Simulation summary

DFT-LDA gives Zr4Zn6AlSn5 [Fmmm] (remark: doubtful: it includes the strain energy of another functional's geometry) an energy of mixing ΔE_mix (reference states: Zr₂Zn₃Al₃ and Zr₂Zn₃Sn₃, both in space group Pmmm) of -2.876 meV/atom.
GGA-PBEsol gives a (111) slab of Mn₃Rh (thickness ≈ 8 Å, Ir substituted for the outermost Mn) a vacuum work function of 5.3 eV.
GGA-PBEsol gives a neutral Ga-on-P antisite defect (site 2 of 5) in ordered GaP₀.₆₂₅As₀.₃₇₅ [R3m] (48-atom cell, μi = μi(pure element)) a defect formation enthalpy ΔHf of 2.4 eV.
PET-OMAD-S (machine-learned potential) predicts that TaAg3Pt5 [Imm2] has an average volume per atom of 16 A^3/atom.